{"compound": "asymmetric coincidence-site-lattice GB in bcc Mo, Σ = 75, 52.2°, (3 -4 0)/(2 -11 10), with F interstitial", "system": "MLFF-screened site, rank 67 out of 129 counting from the most stable, areal solute concentration 0.67 atoms/nm²", "method": "RPBE", "remark": "not checked against measurements", "ΔE_seg (reference: solute at its most stable site in bulk Mo, negative = favourable) [eV]": -0.81}